Simulation summary

Within HSE06 on r²SCAN+rVV10 geometries, 1L HfS2 on 1L GaS in parallel orientation with AbbA BcA registry (site order bottom to top, uppercase = anion, coherently strained layers) (remark: not checked against measurements) is found to have a VBM relative to the vacuum level above (at 0.20 of the way from Γ to K) of -6.655 eV, a layer 1 character of the valence-band maximum (bottom layer = 1) of 88 %, a layer 2 character of the valence-band maximum (bottom layer = 1) of 12 %, a conduction band minimum at M relative to the top vacuum level of -4.982 eV, a layer 1 contribution to the CBM (layers counted from the bottom) of 0.00 % and a layer 2 contribution to the CBM (layers counted from the bottom) of 100 %.